crystal  symmetry  system  functional  remark  result
Ir3 Mg1  #44  -  HSEsol  without LO-TO splitting  highest-frequency Γ mode without LO–TO splitting 353 cm-1
Si4Se7S  P3m1  -  HSE06+D3  -  volumetric mass density 4.551 g/cm3; mean nearest-neighbor separation 2.397 angstrom; a-axis lattice constant 6.866 angstrom; c-axis length 6.232 angstrom; average distance from S to its 3 nearest neighbors 2.328 angstrom; average distance from Se to its 3 nearest neighbors 2.439 angstrom
Ag3 Pd1 Ti4  #123  in the unit cell of Sc4PdAg3  PBEsol  -  net magnetic moment μ 0.49 Bohr magnetons per atom
Fe1 Nb1 W1  #74  -  LAK  -  DOS near E_F (about ±0.2 eV) 0.668 states/eV per atom; spin polarization near E_F -8.44 %; maximum atom-resolved spin moment 2.359 μB